DFT results

HSE06 on r2SCAN geometries run on amorphous In-Ga mixed oxide with a molar In-to-Ga ratio of 2:1, In atom (bonded to 5 O; 3.23 Å from the defect) at an O vacancy holding one H (charge -1; as H on metal; the missing O was bonded to 1 In and 2 Ga; nearest metals In at 1.5 Å, Ga at 2.1 Å, Ga at 2.1 Å, In at 3.2 Å and Ga at 3.4 Å) (remark: such values missed their lab check, which had only other elements; a learned potential made the glass; the structure isn't a minimum in HSE06; it may ionize in a larger cell; metals trap two of the electrons, and in HSE06 such forms are almost never as stable as charge +1) finished: nuclear quadrupole interaction constant C_Q(¹¹⁵In) = -197 MHz
HSE06 on r2SCAN geometries run on amorphous In-Ga-Zn-O (In:Ga:Zn = 3:2:1), In atom (neighbours O at 2.09, 2.12, 2.21, 2.33 and 2.45 Å; H at 1.85 Å; nearest metal Zn at 3.10 Å; 1.85 Å from the defect) at interstitial H (charge -1; as H on metal; nearest metals In at 1.9 Å, In at 1.9 Å, Zn at 2.3 Å, In at 2.7 Å and Ga at 3.3 Å) (remark: such values missed their lab check, which had only other elements; a learned potential made the glass; usually not the lowest form at this charge) finished: nuclear quadrupole interaction constant C_Q(¹¹⁵In) = -314 MHz, electric field gradient asymmetry parameter = 0.25
r²SCAN run on amorphous In-Zn mixed oxide with a molar In-to-Zn ratio of 5:1, In atom (bonded to 5 O; 3.97 Å from the defect) (the lower in coupling of 2 such) at an O vacancy holding one H (charge +1; as H on metal; the missing O was bonded to 3 In and 1 Zn; nearest metals In at 1.8 Å, In at 2.0 Å, Zn at 2.2 Å, In at 2.4 Å and In at 3.4 Å) (remark: such values missed their lab check, which had only other elements; a learned potential made the glass; includes a lasting rearrangement of the glass) finished: nuclear quadrupole interaction constant C_Q(¹¹⁵In) = -191 MHz, electric field gradient asymmetry parameter = 0.85
r²SCAN run on amorphous In-Ga-Zn-O (In:Ga:Zn = 4:1:1), In atom (bonded to 5 O; 2.87 Å from the defect) at an O vacancy holding two H (charge +2; as one H on metal and a hydroxyl; the missing O was bonded to 4 In; nearest metals In at 2.1 Å, In at 2.3 Å, In at 2.5 Å, In at 2.6 Å and Ga at 3.3 Å) (remark: such values missed their lab check, which had only other elements; a learned potential made the glass) finished: nuclear quadrupole interaction constant C_Q(¹¹⁵In) = -255 MHz, electric field gradient asymmetry parameter = 0.23